## NiPd [Pm-3m]
PBE results
ρ: 10.31 g/cm³
mean nearest-neighbour (NN) spacing: 2.585 Å
cell length a: 2.984 Å
minimum distance from Pd to any other atom: 2.585 Å

## Ni4YTb [F-43m], under biaxial strain of +1% in the (001) plane
PBEsol results
ρ: 9.070 g/cm³
mean nearest-neighbour (NN) spacing: 2.625 Å
shortest Tb nearest-neighbour distance: 2.900 Å
maximum distance from Tb to its first-shell neighbors: 3.062 Å
lattice strain perpendicular to the (001) planes: -1.133 %

## WZrGeSi3 [Amm2]
PBEsol results
ρ: 7.940 g/cm³
mean nearest-neighbour (NN) spacing: 2.698 Å
cell length a: 4.669 Å
unit-cell parameter b: 4.668 Å
cell length c: 8.290 Å
avg. NN distance at the Zr site (10 neighbors): 2.724 Å

## Mg5Ge3O8 [Cm], at 1 GPa
rev-vdW-DF2 results
ρ: 4.280 g/cm³
mean nearest-neighbour (NN) spacing: 1.982 Å
avg. NN distance at the Mg site (4 neighbors): 2.102 Å

## rock-salt PbSe
PBEsol results
ρ: 8.362 g/cm³
mean nearest-neighbour (NN) spacing: 3.051 Å
cell length a: 6.103 Å
avg. NN distance at the Se site (6 neighbors): 3.051 Å
measured: density = 8.1 g/cm³ (clausthalite, cubic, single crystal), a = 6.12 Å (cubic, 298 K)

## ordered Cd0.5Zn0.5Se [P3m1]
r²SCAN results
ρ: 5.406 g/cm³
mean nearest-neighbour (NN) spacing: 2.508 Å
cell length a: 4.157 Å
cell length c: 6.892 Å
avg. NN distance at the Se site (4 neighbors): 2.562 Å

## ZrO2 [P42/nmc]
PBEsol results
ρ: 6.145 g/cm³
mean nearest-neighbour (NN) spacing: 2.077 Å
cell length a: 3.587 Å
cell length c: 5.176 Å
minimum distance from Zr to any other atom: 2.077 Å
measured: density = 6.1 g/cm³ (tetragonal), a = 5.11 Å (tetragonal, face-centred fluorite-type cell)

## kagome SnFe [P6/mmm]
PBE results
remark: not the ground state
ρ: 8.036 g/cm³
mean nearest-neighbour (NN) spacing: 2.665 Å
cell length a: 5.293 Å
cell length c: 4.459 Å
avg. NN distance at the Sn site (6 neighbors): 2.684 Å
measured: a = 5.3, c = 4.45 Å (β, CoSn type (B35))

## cubic TaBiBa2O6
PBEsol results
ρ: 7.973 g/cm³
mean nearest-neighbour (NN) spacing: 2.229 Å
cell length a: 8.589 Å
minimum distance from Bi to any other atom: 2.309 Å

## PdPtGeSi [Cc]
PBEsol results
ρ: 10.87 g/cm³
mean nearest-neighbour (NN) spacing: 2.459 Å
cell length a: 7.107 Å
unit-cell parameter b: 11.42 Å
cell length c: 7.021 Å
β angle of the conventional unit cell: 120.4 deg

## HgNiF3 [Pm-3m], ↑↓↑↓ spin stacking of (110) planes
PBEsol results
ρ: 8.290 g/cm³
mean nearest-neighbour (NN) spacing: 2.156 Å

## ordered NaMg0.5Hg0.5 [P63/mmc]
LDA results
ρ: 4.563 g/cm³
mean nearest-neighbour (NN) spacing: 2.963 Å
cell length a: 4.922 Å
cell length c: 9.398 Å
avg. NN distance at the Hg site (11 neighbors): 3.119 Å